Simulation summary

Compound & Case & Theory & Remark & Result \\
\hline
ZnEt2 adsorbed on GaN(0001), with NH2 on three in four of the top Ga atoms and NH3 on the rest & coverage 0.95 per nm², intact & rev-vdW-DF2//r2SCAN+rVV10 & not checked against measurements; the slab has an unscreened polarization field & adsorption energy (negative if bound) -0.44 eV \\
TiF4 adsorbed on hydroxylated monoclinic ZrO2(-111), with 4.5 bridging OH per nm² & coverage 0.75 per nm², intact & rev-vdW-DF2//r2SCAN+rVV10 & not checked against measurements; a bond of the surface opens & adsorption energy (negative if bound) -2.54 eV \\
MoOCl$_{4}$ adsorbed on the α-quartz SiO$_{2}$ (0001) surface (9.7 geminal silanols nm⁻²) & coverage 0.70 per nm², intact & r2SCAN+rVV10 & this method missed its lab check & adsorption energy (negative if bound) -0.80 eV \\
SiH$_{3}$F on δ-Ni$_{2}$Si(100), Ni-terminated, in the b < a < c axis setting & - & r2SCAN+rVV10//rev-vdW-DF2 & the same calculation in rev-vdW-DF2 missed its lab check & adsorption energy (negative if bound) -2.13 eV; formation energy (against HF(g), SiH4(g) and H2(g)) -3.28 eV \\
CH$_{3}$ adsorbed on I-precovered Ru(0001) with 5.9 I atoms per nm² & 1.02 nm² cell & RPBE//rev-vdW-DF2 & the same calculation in rev-vdW-DF2 missed its lab check on clean surfaces & adsorption energy (negative if bound) -1.29 eV; change in adsorption energy from the clean surface (positive if weaker) 0.49 eV \\
MeSH adsorbed on bare Si(100), with buckled dimers (p(2×2)) & coverage 0.85 per nm², intact & HSE06-D3//r2SCAN+rVV10 & the same calculation in r2SCAN+rVV10 missed its lab check; at best metastable, as a reacted form is lower in r2SCAN+rVV10 & adsorption energy (negative if bound) -1.43 eV \\
Mo(CO)6 adsorbed on Mo(110) precovered with 4.6 H per nm² & 1.75 nm² cell & rev-vdW-DF2 & this method missed its lab check on clean surfaces & adsorption energy (negative if bound) -4.69 eV; change in adsorption energy from the clean surface (positive if weaker) 0.00 eV \\
atomic Cl adsorbed on GaAs(100)-(2×2), ending in As dimers with one H each & coverage 0.78 per nm² & HSE06-D3//r2SCAN+rVV10 & not checked against measurements; a bond of the surface opens & adsorption energy (negative if bound) -2.03 eV; adsorption energy (against half a free Cl2 molecule) -0.72 eV \\
H2S adsorbed on bare zinc-blende ZnS(110) & coverage 0.82 per nm², intact & RPBE-D3//r2SCAN+rVV10 & the same calculation in r2SCAN+rVV10 missed its lab check & adsorption energy (negative if bound) -0.73 eV \\
N$_{2}$O adsorbate on a hydroxylated monoclinic HfO$_{2}$($\bar{1}$11) surface with terminal and bridging OH coverages of 2.3 and 2.3 per nm², respectively & coverage 0.76 per nm², intact & HSE06-D3//r2SCAN+rVV10 & not checked against measurements & adsorption energy (negative if bound) -0.56 eV \\
HCl on the bare 4H-SiC(11$\bar{2}$0) surface & coverage 0.93 per nm², intact & RPA@PBEsol//r2SCAN+rVV10 & not checked against measurements; at best metastable, as a reacted form is lower in r2SCAN+rVV10 & adsorption energy (negative if bound) -0.33 eV \\
tris(N,N'-diisopropylformamidinato)yttrium adsorbed on bare Cu(111) & coverage 0.67 per nm², intact & vdW-DF2 & the same calculation in r2SCAN+rVV10 missed its lab check & adsorption energy (negative if bound) -0.96 eV \\
GaEt3 adsorbed on AlN(0001), with NH2 on three in four of the top Al atoms and NH3 on the rest & coverage 1.00 per nm², intact & HSE06-D3//r2SCAN+rVV10 & not checked against measurements; the slab has an unscreened polarization field & adsorption energy (negative if bound) -0.94 eV \\
SiMe3Cl adsorbed on hydroxylated bixbyite Y2O3(111), with 3.1 bridging OH per nm² & coverage 0.52 per nm², intact & HSE06-D3//r2SCAN+rVV10 & not checked against measurements; at best metastable, as a reacted form is lower in r2SCAN+rVV10 & adsorption energy (negative if bound) -0.90 eV \\
atomic F adsorbed on bare CoSi2(111), ending in a Si-Co-Si trilayer & coverage 0.91 per nm² & rev-vdW-DF2 & not checked against measurements & adsorption energy (negative if bound) -5.03 eV; adsorption energy (against half a free F2 molecule) -3.85 eV \\
atomic F adsorbed on bare NiSi(010), in the setting Pnma, whose b is the shortest axis & coverage 0.89 per nm² & RPBE & not checked against measurements; the thin slab distorts; the surface is metastable, as it has a lower form & adsorption energy (negative if bound) -5.21 eV; adsorption energy (against half a free F2 molecule) -4.23 eV \\
HfBr4 adsorbed on hydroxylated α-Al2O3(0001), with 15.3 bridging OH per nm² & coverage 0.73 per nm², intact & HSE06-D3//r2SCAN+rVV10 & not checked against measurements & adsorption energy (negative if bound) -3.15 eV \\
HCl adsorbed on hydroxylated wurtzite ZnO(10-10), with 3.0 terminal OH, 3.0 bridging OH and 3.0 H2O per nm² & coverage 0.75 per nm², intact & RPA@PBEsol//r2SCAN+rVV10 & not checked against measurements; at best metastable, as a reacted form is lower in r2SCAN+rVV10 & adsorption energy (negative if bound) -0.25 eV \\
MoOCl4 adsorbed on bare anatase TiO2(101) & coverage 0.86 per nm², intact & rev-vdW-DF2//r2SCAN+rVV10 & not checked against measurements; partly dissociated, with a bond stretched by over 18%; at best metastable, as a reacted form is lower in r2SCAN+rVV10 & adsorption energy (negative if bound) -1.28 eV \\
atomic Cl adsorbed on bare Ge(111), with adatoms and rest atoms (2×2) & coverage 0.60 per nm² & rev-vdW-DF2//r2SCAN+rVV10 & the same calculation in r2SCAN+rVV10 missed its lab check; the gap nearly closes, so it's sensitive to the cell and method & adsorption energy (negative if bound) -3.19 eV; adsorption energy (against half a free Cl2 molecule) -1.78 eV \\
CH$_{3}$C(CH$_{3}$)O_ads on cobalt (0001) & - & RPBE//rev-vdW-DF2 & the same calculation in rev-vdW-DF2 missed its lab check & adsorption energy (negative if bound) 0.34 eV; formation energy (against CH4(g), H2O(g) and H2(g)) 3.52 eV \\
HCl adsorbed on bare β-Mo2N(001) & coverage 0.69 per nm², intact & rev-vdW-DF2 & the same calculation in r2SCAN+rVV10 missed its lab check; the surface is metastable, as it has a lower form; at best metastable, as a reacted form is lower in r2SCAN+rVV10 & adsorption energy (negative if bound) -0.41 eV \\
H2 adsorbed on Si-terminated Mo5Si3(110) & - & RPBE//rev-vdW-DF2 & the same calculation in rev-vdW-DF2 missed its lab check & adsorption energy (negative if bound) 0.01 eV \\
CH$_{3}$F_ads on platinum (111) & - & r2SCAN+rVV10//rev-vdW-DF2 & the same calculation in rev-vdW-DF2 missed its lab check & adsorption energy (negative if bound) -0.32 eV; formation energy (against CH4(g), HF(g) and H2(g)) 0.88 eV \\
Ir(MeCp)(cod) adsorbed on Ir(211) precovered with 7.7 O per nm² & 1.82 nm² cell, cod: 1,5-cyclooctadiene & rev-vdW-DF2 & this method missed its lab check on clean surfaces; an adsorbed state may be short-lived & adsorption energy (negative if bound) -2.34 eV \\
SiH2Cl2 adsorbed on TiN(111), with a full layer of O in the places of the next N & coverage 1.08 per nm², intact & r2SCAN+rVV10 & not checked against measurements; an idealized termination & adsorption energy (negative if bound) -0.36 eV \\
HCl on InP(100)(2×2) terminated by P dimers carrying one H per dimer & coverage 0.72 per nm², intact & RPBE-D3//r2SCAN+rVV10 & not checked against measurements & adsorption energy (negative if bound) -0.37 eV \\
H$_{2}$S adsorbate on a (111) diamond face whose top carbon atoms each carry one hydrogen atom & coverage 1.14 per nm², intact & CCSD(T)-corrected RPA+rSE//r2SCAN+rVV10 & not checked against measurements & adsorption energy (negative if bound) -0.13 eV \\
AlH(CH3)Cl adsorbed on Al/Co-terminated CoAl(110) & - & rev-vdW-DF2 & this method missed its lab check; some starts fell apart, so it may be short-lived & adsorption energy (negative if bound) -2.73 eV; formation energy (against Al(s), CH4(g), HCl(g) and H2(g)) -2.76 eV \\
cyclo[CH$_{2}$CH$_{2}$CH$_{2}$CH$_{2}$CH$_{2}$] adsorbed on the Si-terminated (011) surface of MnP-type RhSi (b < a < c) & - & rev-vdW-DF2 & this method missed its lab check & adsorption energy (negative if bound) -0.50 eV; formation energy (against CH4(g) and H2(g)) 2.96 eV \\
NH$_{3}$ on suspended monolayer hexagonal BN & coverage 0.74 per nm², intact & ωB97M-V//r2SCAN+rVV10 & not checked against measurements & adsorption energy (negative if bound) -0.15 eV \\
NH$_{2}$/C54-TiSi$_{2}$(001), clean surface & coverage 0.64 per nm², intact & RPBE & not checked against measurements; the thin slab distorts; the surface is metastable, as it has a lower form & adsorption energy (negative if bound) -3.16 eV \\